Simulation summary

Crystal & Space group & Case & Theory & Remark & Result \\
\hline
single gas-phase pair of neutral Mo and Pt atoms & - & lowest electronic state found, relative to the separated-atom limit & scalar-relativistic PBE0 & not checked against measurements; lacks spin-orbit coupling, which matters here & interaction energy at a separation of 1.1 Å 149.0 eV; interaction energy at a separation of 1.2 Å 91.29 eV; interaction energy at a separation of 1.3 Å 55.62 eV; interaction energy at a separation of 1.4 Å 33.21 eV; interaction energy at a separation of 1.5 Å 19.27 eV; interaction energy at a separation of 1.6 Å 10.66 eV \\
decomposition of surface-bound C₂H₄ to 2 surface-bound CH₂ fragments on the Mo(110) facet & - & - & r2SCAN+rVV10//rev-vdW-DF2 & not checked against measurements & reaction energy for separately adsorbed reactants and products -0.20 eV \\
4H-SiC & P63mc & O on C's site, 4H polytype, charge +1, spin 1/2, on the hexagonal site of C, about Cs symmetry, nucleus: C with 4 Si at 1.88 to 1.89 Å, 4.59 Å from the atom with the most spin & HSE06 & - & ¹³C hyperfine tensor eigenvalue with the smallest absolute value 15.3 MHz; ¹³C hyperfine tensor eigenvalue with the second-largest absolute value 15.4 MHz; A(¹³C) principal value (largest in magnitude) 20.2 MHz; core-polarization contribution to the ¹³C isotropic hyperfine coupling constant -1.36 MHz \\
sphalerite-type ZnO with Be occupying 50% of the cation sublattice & - & 0 GPa, Zn₂₄Be₂₄O₄₈ quasirandom supercell, single configuration & r2SCAN+rVV10 & not checked against measurements & cell length a 4.160 angstrom \\
one excess Cu atom in hydrogenated a-SiCN at 39 at.% H & - & charge state +2, averaged over the lowest-energy site in each cell & r2SCAN & the glass is a bond-switching model; an electronic state is unsure & QB(Cu) 0.76 e; M_tot 1 Bohr magnetons \\
the reaction SiI2N(C(CH3)(NCH(CH3)2))(CH(CH3)2)* → iPr-amd* + SiI2* on Ni-terminated δ-Ni2Si(100) (axes b < a < c) & - & iPr-amd: N,N'-diisopropylacetamidinate & RPBE//rev-vdW-DF2 & - & barrier height from the adsorbed reactant to the transition state 0.43 eV \\
amorphous-phase InGaZnO₄ & - & O atom (bonded to 1 In, 1 Ga and 2 Zn; 3.69 Å from the defect) at an O vacancy (charge +2; the missing O was bonded to 1 Ga and 2 Zn; nearest metals Zn at 2.6 Å, Zn at 2.8 Å, Zn at 2.9 Å, Ga at 2.9 Å and Ga at 3.5 Å) & LAK on r2SCAN geometries & such values missed their lab check; a learned potential made the glass & electric quadrupole coupling constant C_Q of the O-17 nucleus 3.39 MHz \\
dissociation step *Ir(C₂H₄)₂ → *Ir(C₂H₄) + *C₂H₄ on the (211) facet of Ir & - & - & harmonic transition-state theory on RPBE//rev-vdW-DF2 & - & log10 of the forward rate constant in s⁻¹ at 200 °C 11.2; log10 of the forward rate constant in s⁻¹ at 300 °C 11.5; log10 of the forward rate constant in s⁻¹ at 400 °C 11.7; log10(k_rev/s⁻¹) at 300 °C, per site at unit coverages 3.0 \\
gaseous GaMe(NiPr2)⁻ & - & singlet, anion of: (diisopropylamido)(methyl)gallium & ωB97X-D3(BJ) & - & centre-to-ligand Ga–C distance 2.096 angstrom; Ga-N internuclear distance 1.969 angstrom; C–Ga–N angle 99 deg \\
SiIOC(CH₃)(CHC(CH₃)(O)) adsorbed at the Co/Si-terminated (100) face of CoSi & - & - & rev-vdW-DF2 & close to its periodic image, so may depend on the cell's size & longest carbon-carbon bond length in the adsorbate 1.50 angstrom; max. C-O bond length (adsorbate) 1.40 angstrom; d(O–Si) in the adsorbate 1.72 angstrom; d(Si–I) in the adsorbate 2.87 angstrom \\
third intermediate in the aqueous cleavage of the Si-O bond of Si(OSi(OH)3)2F-OSi(OH)3 (a cluster model of SiO2) by water (helped by H3PO4) & - & 3 further explicit waters, etchant at 1 mol/L, associative path; at this point: adduct & B3LYP-D4/C-PCM & - & d(Si–O) for the bond to the leaving group 1.980 angstrom \\
hcp-Ru symmetric tilt GB, GB plane (10-17), tilt axis [1-210] & - & - & r2SCAN & not checked against measurements & interfacial work of separation 4.59 J/m2 \\
CaSi & Cmcm & Ca-rich by 0.2 at.% & r2SCAN + transition-state theory with r2SCAN vibrations & this method missed its lab check on diffusion in compounds; a lower path may exist; uses lower magnetic states in which it wasn't relaxed & Arrhenius activation energy of the a-axis net-transport diffusion coefficient (not the tracer one) of Si at 300 °C 2.44 eV; log₁₀(Da / cm² s⁻¹) for net Si transport at 100 °C (non-tracer) -39.0; log₁₀(Da / cm² s⁻¹) for net Si transport at 300 °C (non-tracer) -26.7; log₁₀(Da / cm² s⁻¹) for net Si transport at 400 °C (non-tracer) -23.6; frequency factor D0 for net Si transport along a (not the tracer value) 5e-06 cm²/s; a-axis diffusion activation volume of Si for net transport, not tracer diffusion 0.06 atomic volumes \\
the Al vacancy on Ca-terminated C15 Al2Ca(111) & - & top atoms shifted to the lowest form found in the cut's own cell & PBEsol & not checked against measurements; this form of the face wouldn't be stable in equilibrium & E_f,eff (300 °C, stoichiometric bulk reference) 1.21 eV \\
β-Si₃N₄ & - & Sb incorporated on the N sublattice, N site surrounded by 3 Si atoms averaging 1.74 Å away, m_tot(q = +4) = 0 μB, m_tot(q = +3) = 1 μB & HISS & it has rearranged away from the named sites; an unsure charge correction; such values missed their lab check & vertical PL energy, conduction band electron captured by the defect at q = +4 5.22 eV; vertical photoionisation energy for hole release from charge state +4 1.41 eV \\
wurtzite Al₀.₇₅Sc₀.₂₅N with 4.17% Ca and 4.17% Zr on the cation sublattice & - & 0 GPa, Al₃₂Sc₁₂Zr₂Ca₂N₄₈ quasirandom supercell, single configuration & HSE06 & - & static dielectric constant perpendicular to c at fixed strain 9.43; static dielectric constant parallel to c at constant strain, ε∥^S 12.93 \\
alpha-Al₂O₃ & - & Al vacancy, most stable configuration of each charge state & r2SCAN & not checked against measurements & ΔV_rel (q = -3, EF = EV) 6.2 Å^3; relaxation volume (charge state -3, electron reservoir at the CBM) -17.7 Å^3; gradient of formation energy against tensile biaxial strain, (001) plane, charge -3, p-type limit (EF at VBM) -335 meV/%; first derivative of the defect formation energy with respect to tensile strain, [100] uniaxial stress, q = -3, Fermi level pinned at the top of the valence band -118 meV/% \\
amorphous TiO₂ with 4.1 OH per 100 Å² of surface & - & H2 adsorbed on a full inhibitor layer of bis(dimethylamino)dimethylsilane (bound by SiMe2(NMe2)2 + H* → SiC4H12N* + C2H7N; 2.0 per nm²), 1.46 nm² surface unit cell, gas-phase pressure of 10 Pa & transition-state theory on optB88-vdW//r2SCAN+rVV10 & r2SCAN+rVV10 missed its lab check on layers' densities and losses; one patch of a glass that a learned potential made & common logarithm of the fraction of sites occupied by the intact molecule at equilibrium at 250 °C, disregarding reactions -8.5 \\
aqueous Ge(OH)F₂-OGe(OH)₃ + HF reaction (Ge–O cleavage, GeO₂ cluster model) & - & extra explicit waters: 3, etchant: 1 M, mechanism: associative & LC-ωPBE-D3(BJ)/SMD//B3LYP-D4 & this method missed its lab check; the change with temperature is unreliable & lg(k/s⁻¹) per bond from Eyring theory at 80 °C and c(etchant) = 1 mol/L 6.6 \\
one Sb atom on a substrate-free GaS single layer with an isolated S vacancy in the uppermost S plane & - & - & RPBE on r2SCAN+rVV10 geometries & not checked against measurements; may not be converged & Ea for penetration of the sheet from above, from the landing site 3.32 eV; penetration barrier from below, relative to the landing site 1.43 eV \\
polar Pca2₁ Hf₀.₅Zr₀.₅O₂ containing La on 6.25% of cation sites together with compensating O-site vacancies on 1.56% of O sites & - & epitaxially strained to the (001) plane of the polar phase at +2% biaxial strain, in its own lowest-energy orientation, single Hf₁₅Zr₁₅La₂O₆₃ SQS & HSE06 on r2SCAN+rVV10 geometries & not checked against measurements & HOMO energy relative to the polar Pca2_1 film, anion-aligned -0.01 eV; ΔEC relative to the polar Pca21 film (aligned at the anions) 0.09 eV \\
gaseous Mo(C2H4) & - & name: (ethylene)molybdenum & CCSD(T)//ωB97X-D3(BJ) & not checked against measurements; a ground state's spin is unsure & adiabatic EA 0.62 eV; vertical detachment energy of the anion 0.59 eV \\
a-In–Ga–Zn–O with cation ratio In:Ga:Zn = 10:1:1 & - & In atom (bonded to 6 O; 2.89 Å from the defect) at interstitial H (charge +1; as a hydroxyl; nearest metals In at 2.5 Å, In at 2.7 Å, Ga at 2.7 Å, In at 2.8 Å and In at 2.9 Å) & HSE06 on r2SCAN geometries & such values missed their lab check, which had only other elements; a learned potential made the glass; includes a lasting rearrangement of the glass; the sign means little, as η is near 1 & C_Q (e²qQ/h) of ¹¹⁵In 138 MHz \\
AbA BaB AbA BaB polytype of 4-layer MoS₂ & - & anion positions in capital letters, lowest atomic plane first & LDA & not checked against measurements & energy of the valence band top measured from the vacuum level above -5.478 eV; CBM energy referenced to the top-surface vacuum level -4.620 eV \\
cyclo[CCCHCHCH] adsorbed on Al/Ir-terminated IrAl(110) & - & - & RPBE//rev-vdW-DF2 & the same calculation in rev-vdW-DF2 missed its lab check & formation energy (reference species: CH₄(g), H₂(g)) 7.41 eV \\
reaction Rh(acac) + HI → RhH(acac)I in the gas phase & - & acac: acetylacetonate & ωB97X-D3(BJ) & a ground state's spin is unsure & ΔS of reaction at 1 bar and 298 K -156.6 J/(mol K); zero-point energy correction to the reaction enthalpy 12.1 kJ mol⁻¹ \\
fragmentation of gaseous NiCl⁺ to Ni⁺ and neutral Cl & - & - & ωB97M-V//ωB97X-D3(BJ) & not checked against measurements; the double hybrid and the other functionals disagree & ΔE of dissociation at 0 K 2.29 eV \\
aqueous YCl₂(H₂O)-OY(OH)₂(H₂O) + H₃PO₄ reaction (Y–O cleavage, Y₂O₃ cluster model) & - & with 3 extra explicit water molecules and 1 M etchant, route where the new group first attaches to the metal & r2SCAN-D4/SMD//B3LYP-D4 & this method missed its lab check; includes the metal's uptake of water; the metal may hold too few waters; forms with a further bridge, which can be much lower, were left out & relative Gibbs energy of the pre-reactive complex (25 °C, separated reactants as zero) -134.7 kJ mol⁻¹; G_rel of the 1st TS (forming Y–O bond, 25 °C, zero at separated reactants) -126.9 kJ mol⁻¹; ΔG of the first intermediate (bond unbroken, new non-aqua ligand on the metal) vs. separated reactants at 25 °C -181.3 kJ mol⁻¹; TS2 free energy referenced to the free reactants (H-transfer step, T = 25 °C) -146.0 kJ mol⁻¹; ΔG(IM2) relative to isolated reactants (bond unbroken, new metal-bound group other than H₂O, T = 25 °C) -146.4 kJ mol⁻¹; ΔG(TS3, Y–O cleavage) vs. separated reactants at 25 °C -137.8 kJ mol⁻¹ \\
an O vacancy with added NH near the interface of amorphous HfO2 on amorphous In2O3 & - & 2.0 Å into the amorphous HfO2 from interface 1 & HSE06 & one site in one model; not checked against measurements & E_bind (>0 = bound) relative to free NH•, charge 0 before and after 5.06 eV \\
clean monoclinic HfO₂(-111) surface & - & C atom (in C5HF6O2; bonded to 3 F and C; C-F 1.32 to 1.38 Å, C-C 1.53 Å) of reacted hexafluoroacetylacetone (enol) (split into C5HF6O2 (on Hf) and H (on O)), coverage = 0.76/nm2 & HSE06 ΔSCF on r2SCAN+rVV10 geometries & not checked against measurements; other products may be lower; less sure, as electrons probably drifted into a level that the hole pulls down & ΔBE(C 1s) vs. Hhfac(g) (C bonded to 3 F and C, heavy neighbors at 1.34, 1.34, 1.34, 1.52 Å) -0.89 eV \\
a-In–Ga–Zn–O with cation ratio In:Ga:Zn = 2:1:2 & - & In atom (neighbours O at 2.04, 2.12, 2.13, 2.20 and 2.31 Å; nearest metal Zn at 3.18 Å; 4.33 Å from the defect) at interstitial H (charge 0; as H on metal; nearest metals Zn at 1.7 Å, Zn at 2.0 Å, In at 3.1 Å, Ga at 3.1 Å and Zn at 3.3 Å) & r2SCAN & a learned potential made the glass; the structure isn't a minimum in HSE06; this form is never the stable one in HSE06 & local s spin magnetization inside the PAW sphere -0.002 electrons; atomic p spin population (PAW sphere) 0.000 electrons; atomic d spin population ρd within the PAW radius 0.002 electrons \\
bare (110) face of RuAl & - & surface Ru atom (bonded to 6 Al and 4 Ru, and to N of the adsorbate; 0.1 Å above the adsorbate-free surface's top heavy atom; one of 2 alike) beside intact adsorbed N2H4, coverage = 1.00/nm2 & PBEsol ΔSCF on r2SCAN+rVV10 geometries & its lab check passed, but had no case like this & Ru 3d5/2 chemical shift referenced to the substrate's own Ru 3d5/2 line 0.20 eV \\